gas-phase dissociative ionization e⁻ + AlMe(OtBu) → AlMe + OtBu⁺ (rearranged) + 2 e⁻ by ωB97M-V//ωB97X-D3(BJ) (remark: not checked against measurements) -> 0 K thermochemical threshold energy 9.11 eV
the gas-phase dissociative ionization e⁻ + FeS → Fe + S⁺ + 2 e⁻ by CCSD(T)//ωB97X-D3(BJ) (remark: not checked against measurements) -> 0 K thermochemical threshold energy 13.30 eV